Within r2SCAN+rVV10, tetragonal SnGeO$_{4}$ (space group P-42$_{1}$m, tetragonal) is found to have a theoretical band gap of 1.90 eV.
Within a learned potential, at 300 K with vibrations, on a structure that the potential relaxed and DFT didn't, chalcopyrite ZnSiN$_{2}$ is found to have a volume at 300 K with vibrations by a learned potential of 10.30 Å³ per atom.